compound	space group	system	theory	remark	result
HfTiN2	P63/mmc	(11-20) surface, 4.6 Å film	optB88-vdW	-	calculated energy band gap 0.00 eV
SnSi2Ge3	P21	Al substituting for Sn, 1 in 4	SevenNet-l3i5 (machine-learned potential)	-	substitutional energy -0.12 eV
Pd₆HfSc	P6₃/mmc	neutral palladium-site vacancy (site 1 of 2), 32-atom supercell, referenced to the pure elements	r2SCAN+SOC	doubtful: it includes the strain energy of another functional's geometry	E_f 1.90 eV
AgHg2InS4	Cm	(010) surface, 4.1 Å film	HSE06	doubtful: it includes the strain energy of another functional's geometry	γ_surf 0.19 J/m2